With hybrid DFT (HSE06), we obtain for Ga$_3$Al$_2$N$_4$Sb (Cm) an average DOS within approximately ±0.2 eV of the Fermi level of 0.105 states/eV per atom.